## Mo3Si (trimolybdenum silicide) (Pm-3n, No. 223), C in an interstitial position (C_i)
RPBE results
remark: not checked against measurements
formation energy relative to the most stable C site in the extreme Mo-rich limit, where a native defect has zero formation energy: 0.86 eV
formation energy relative to the most stable C site in the extreme Si-rich limit, where a native defect has zero formation energy: 0.56 eV
defect formation energy relative to the lowest-energy C site, with chemical potentials halfway between their extremes: 0.13 eV